[HISS] CaLa2Te3 (P-3m1), neutral La interstitial, 24-atom cell: density of states within about 0.4 eV of the Fermi level = 0.434 states/eV per atom